We ran DFT-r2SCAN on a (101) slab of HfNb₂Re (space group Immm, #71) and found that its work function Φ is 3.69 eV. We ran DFT-r2SCAN on a (109) slab of VZn₂ (space group I4/mmm, #139) and found that its work function Φ is 4.35 eV. We ran r²SCAN+rVV10 on a (131) slab of HgSe₄Tb₆ (space group C2/m, #12) and found that its work function Φ is 3.12 eV. When a (111) slab of Al₂Gd₃Ni₆ (space group Im3̄m, #229) is calculated with DFT-r2SCAN, the work function Φ is 3.66 eV. When a (110) slab of PtSiSm (space group I4₁md, #109) is calculated with DFT-r2SCAN, the work function Φ is 3.83 eV. When a (001) slab of N₂OZr₆ (space group Pnnm, #58) is calculated with DFT-r2SCAN, the work function Φ is 3.04 eV. When a (201̄) slab of AgLa₃Sn₃ (space group C2/m, #12) is calculated with DFT-r2SCAN, the work function Φ is 2.74 eV. When a (101̄0) slab of Co₃Mg₂Si (space group P6₃/mmc, #194) is calculated with DFT-r2SCAN, the work function Φ is 3.84 eV.